Simulation summary

YPtAs [P63/mmc], Hf substituting for Y (site 1 of 2), 1 in 12
functional: HSE06
remark: doubtful
energy of substitution: 1.88 eV

Ca<sub>3</sub>Pt<sub>2</sub>Ga<sub>4</sub> [C2/m], Co-for-Pt substitution (CoPt), 1 in every 6 substituted
functional: PBEsol
energy of substitution: 2.01 eV

Zr<sub>2</sub>Ti<sub>3</sub>Ge<sub>4</sub> [P2<sub>1</sub>/c]
functional: HSEsol
theoretical energy band gap: 0.00 eV

(010) InAl<sub>2</sub>N<sub>3</sub> surface [Cc], film 4.9 angstroms in thickness
functional: GW (G0W0@r2SCAN)
theoretical direct gap E<sub>g</sub>,dir: 2.759 eV

(11-20) Sr<sub>2</sub>CdO<sub>3</sub> surface [P-3m1], film 10.6 angstroms in thickness
functional: HSE06
average distance from each atom to its closest neighbor: 2.337 Å
height difference between the highest and lowest nuclei in the film: 9.026 Å
minimum interatomic distance: 2.181 Å

(100) BaAs<sub>3</sub> surface [P2<sub>1</sub>/c], film 12.9 angstroms in thickness
functional: HSE06
theoretical direct gap E<sub>g</sub>,dir: 1.747 eV

NaHgF<sub>3</sub> [R3c]
functional: PBEsol
formation enthalpy: -1.93 eV/atom

AgCu2PS4 [Pmn21], Zr substituting for Ag, 1 in 4
functional: PBEsol
remark: doubtful: the moment doesn't fit the electron count, so bands are partly filled on this k-mesh
net spin magnetic moment per cell: 0.840 μB
highest spin magnetic moment among all atomic sites: 0.152 μB

eta-Ti<sub>4</sub>Cu<sub>2</sub>O, Cr-for-Ti substitution (CrTi) (6-fold site), 1 in every 16 substituted
functional: HSE06
density of states N(E) averaged over approximately E<sub>F</sub> ± 0.4 eV: 0.389 states/eV per atom
near-E<sub>F</sub> spin polarization: 9.32 %
net spin magnetic moment per cell: 12.61 μB
highest spin magnetic moment among all atomic sites: 3.486 μB

Mg<sub>4</sub>Au<sub>5</sub>Cu [P4/mmm], Li-for-Mg substitution (LiMg) (8-fold site), 1 in every 16 substituted
functional: MS-PBEl
remark: doubtful: it includes the strain energy of another functional's geometry
energy of substitution: 0.20 eV

Cd2SnSiP4 [I-4], (100) surface, 11.5 Å film
functional: SevenNet-l3i5 (machine-learned potential)
surface energy γ: 0.65 J m⁻²

BaSrPtZn [R3m]
functional: SevenNet-0 (machine-learned potential)
c<sub>44</sub>: 1.21 GPa
VRH Poisson's ratio: 0.410
polycrystalline longitudinal elastic wave velocity v<sub>l</sub>: 1.967 km s⁻¹
aggregate shear-wave velocity V<sub>S</sub>: 0.768 km s⁻¹
θ<sub>D</sub> from the mean sound velocity: 78.07 K